Computed values

[HISS] tetragonal AlMn (101) (P4/mmm), 12.8 Å thick film: calculated band gap = 0.00 eV
[r2SCAN+rVV10] orthorhombic InN₃Sc₂ (Pmmm), Cd_In, 1 out of 4: substitution energy = 1.80 eV